Compound, Space group, Theory, Result
MgAlO(PO4), P21/c, HSE06, calculated Eg 6.97 eV
Ag6ScY5, Cmmm, r2SCAN, bare conduction-electron plasma energy Ep 4.61 eV; energy of the lowest-lying plasmon 11.38 eV; −ε1/ε2 at 633 nm 0.60; fraction of incident sunlight absorbed by an opaque specimen 39 %; T_vis of a 10 nm film 53 %; width of the hyperbolic frequency range 0.00 eV
Rb2CuPuBr6, C2/m, r²SCAN+rVV10, E(VB) − E(VB−1) in the spin channel of the valence-band maximum 0.21 eV
PtSe4Te, C2/m, r²SCAN+rVV10, B0 35 GPa
Au2BaIn5, C2/m, r2SCAN, barium 5p occupation number per atom 6.0; occupied Ba 5p band center relative to the Fermi level -14.17 eV; gold 5d occupation number per atom 9.6; occupied Au 5d band center relative to the Fermi level -5.19 eV; indium 5s occupation number per atom 1.2; occupied In 5s band center relative to the Fermi level -5.53 eV
Ca8PN4, F-43m, r2SCAN, average Ca Bader charge 1.37 e; average P Bader charge -2.12 e; average N Bader charge -2.06 e
NbCoNi4, F-43m, r2SCAN, B0 223 GPa
Ba3CaPdO6, R-3c, r2SCAN, zz component of the Ba electric-field-gradient tensor in its principal axis system -12.3 ×10²¹ V/m²; asymmetry parameter of the electric field gradient at Ba 0.94; Ba quadrupolar coupling constant CQ (absolute value) 70.4 MHz; highest Ba NQR frequency 40.0 MHz; zz component of the Ca electric-field-gradient tensor in its principal axis system -5.83 ×10²¹ V/m²; asymmetry parameter of the electric field gradient at Ca 0.00
cesium chromium triiodide (CsCrI3), Pbcn, r²SCAN+U+rVV10, electron effective mass 4.90 m_0
Fe2La2O3S2, I4/mmm, r2SCAN, NN Fe–O separation 2.01 angstrom; NN La–O separation 2.37 angstrom; NN Fe–S separation 2.61 angstrom
Ag5F5S, C2/m, HSE06, calculated Eg 0.00 eV
K2O21Pb4Si8, P-1, r2SCAN, average K Bader charge 0.89 e; average Pb Bader charge 1.43 e; average Si Bader charge 3.33 e; average O Bader charge -1.63 e